{"formula": "C22H18CuEr2N2O18", "sg": "P-1", "xc": "r2SCAN+rVV10 shifted to the HSE06 gap", "static index of refraction (electronic only)": 1.68, "clamped-ion dielectric permittivity ε(∞)": 2.82, "optical constant n at 589 nm": 1.70, "optical anisotropy Δn in the long-wavelength limit": 0.220, "Δn at 589 nm": 0.238, "constringence": 39}
{"formula": "Rb8O3Cl2", "sg": "C2/m", "xc": "r2SCAN+rVV10 shifted to the HSE06 gap", "static index of refraction (electronic only)": 1.65, "clamped-ion dielectric permittivity ε(∞)": 2.74, "optical constant n at 589 nm": 1.80, "optical anisotropy Δn in the long-wavelength limit": 0.025, "Δn at 589 nm": 0.075, "direct absorption onset at α = 1 μm⁻¹ [eV]": 2.21}
{"formula": "C7H7N2NdO8", "sg": "P-1", "xc": "r2SCAN+rVV10 shifted to the HSE06 gap", "static index of refraction (electronic only)": 1.71, "clamped-ion dielectric permittivity ε(∞)": 2.93, "optical constant n at 589 nm": 1.74, "optical anisotropy Δn in the long-wavelength limit": 0.275, "Δn at 589 nm": 0.300, "constringence": 33}
{"formula": "Na2GeOsO6", "sg": "P1", "xc": "r2SCAN shifted to the HSE06 gap", "static index of refraction (electronic only)": 2.17, "clamped-ion dielectric permittivity ε(∞)": 4.69, "optical constant n at 589 nm": 2.32, "optical anisotropy Δn in the long-wavelength limit": 0.301, "Δn at 589 nm": 0.594, "direct absorption onset at α = 1 μm⁻¹ [eV]": 1.83}
{"formula": "La2CoPtO6", "sg": "R-3", "xc": "r2SCAN+U shifted to the HSE06 gap", "static index of refraction (electronic only)": 2.35, "clamped-ion dielectric permittivity ε(∞)": 5.53, "optical constant n at 589 nm": 2.45, "optical anisotropy Δn in the long-wavelength limit": 0.073, "Δn at 589 nm": 0.077, "constringence": 17}
{"formula": "Ca4AsNTe", "sg": "Cmcm", "xc": "r2SCAN+rVV10 shifted to the HSE06 gap", "static index of refraction (electronic only)": 2.59, "clamped-ion dielectric permittivity ε(∞)": 6.70, "optical constant n at 589 nm": 2.90, "optical anisotropy Δn in the long-wavelength limit": 0.064, "Δn at 589 nm": 0.117, "direct absorption onset at α = 1 μm⁻¹ [eV]": 1.85}
{"formula": "SrLaVO4", "sg": "Cc", "xc": "r2SCAN+U shifted to the HSE06 gap", "static index of refraction (electronic only)": 2.18, "clamped-ion dielectric permittivity ε(∞)": 4.77, "optical constant n at 589 nm": 2.37, "optical anisotropy Δn in the long-wavelength limit": 0.332, "Δn at 589 nm": 0.675, "direct absorption onset at α = 1 μm⁻¹ [eV]": 2.76}
{"formula": "weberite-type Ho3TaO7", "xc": "r2SCAN shifted to the HSE06 gap", "static index of refraction (electronic only)": 1.99, "clamped-ion dielectric permittivity ε(∞)": 3.95, "optical constant n at 589 nm": 2.02, "optical anisotropy Δn in the long-wavelength limit": 0.055, "Δn at 589 nm": 0.061, "constringence": 42}
{"formula": "Li2ScPuSe4", "sg": "P2/m", "xc": "r2SCAN shifted to the HSE06 gap", "static index of refraction (electronic only)": 2.65, "clamped-ion dielectric permittivity ε(∞)": 7.02, "optical constant n at 589 nm": 2.90, "optical anisotropy Δn in the long-wavelength limit": 0.288, "Δn at 589 nm": 0.475, "direct absorption onset at α = 1 μm⁻¹ [eV]": 1.69}
{"formula": "Cs2PbMnF6", "sg": "Fm-3m", "xc": "r2SCAN+U shifted to the HSE06 gap", "static index of refraction (electronic only)": 1.65, "clamped-ion dielectric permittivity ε(∞)": 2.71, "optical constant n at 589 nm": 1.67, "constringence": 39, "direct absorption onset at α = 1 μm⁻¹ [eV]": 5.05, "calculated E_onset − Eg [eV]": 0.20}
{"formula": "Sr2TiMoO6", "sg": "C2/m", "xc": "r2SCAN+U shifted to the HSE06 gap", "static index of refraction (electronic only)": 2.46, "clamped-ion dielectric permittivity ε(∞)": 6.03, "optical constant n at 589 nm": 2.71, "optical anisotropy Δn in the long-wavelength limit": 0.048, "Δn at 589 nm": 0.248, "direct absorption onset at α = 1 μm⁻¹ [eV]": 1.02}
{"formula": "Rb2TiF5", "sg": "Immm", "xc": "r2SCAN+U shifted to the HSE06 gap", "static index of refraction (electronic only)": 1.44, "clamped-ion dielectric permittivity ε(∞)": 2.08, "optical constant n at 589 nm": 1.45, "optical anisotropy Δn in the long-wavelength limit": 0.021, "Δn at 589 nm": 0.022, "constringence": 75}